Calculated properties

a-InGaZnO4 model prepared by cooling at 3 K/ps, O atom (bonded to 1 In, 1 Ga and 1 Zn; 2.83 Å from the defect) at an O vacancy (charge +2; the missing O was bonded to 3 In; nearest metals In at 2.2 Å, In at 2.3 Å, In at 2.4 Å, Zn at 2.8 Å and Ga at 3.4 Å)
functional: r2SCAN
remark: not checked against measurements; a learned potential made the glass; includes a lasting rearrangement of the glass; without the cell's charged background, about 0.2 eV higher per unit of positive charge; with the core hole its sign may differ
initial-state O 1s core-level binding energy shift relative to the O average in the defect-free film: 0.17 eV
initial-state contribution to the O 1s binding energy shift, referenced to the same atom with no defect present: 0.57 eV